r²SCAN+rVV10 predicts that triclinic C<sub>30</sub>H<sub>24</sub>MnN<sub>4</sub>O<sub>8</sub> (P-1, no. 2) has a ∂E<sub>g</sub>/∂p of -142 meV/GPa, a calculated change in band gap per unit volumetric strain of 1.91 eV, a calculated direct-gap volume deformation potential a<sub>V</sub> of 1.91 eV, a logarithmic volume derivative of the magnetic moment of -0.01 and a modulus of hydrostatic compression of 13.4 GPa.
r²SCAN gives tetragonal CaCrRuP<sub>2</sub> (I-4m2, no. 119) a Drude plasma frequency of 3.51 eV, an RMS Fermi velocity of 5.26 ×10⁵ m/s, a product of electrical resistivity ρ and carrier mean free path λ of 21.6 ×10⁻¹⁶ Ω m², a minimum plasma energy ħω_p of 3.49 eV, a largest principal plasma frequency of 3.52 eV and a product of bulk resistivity and mean free path (ρ<sub>0λ</sub>) along the optimal axis of 21.2 ×10⁻¹⁶ Ω m².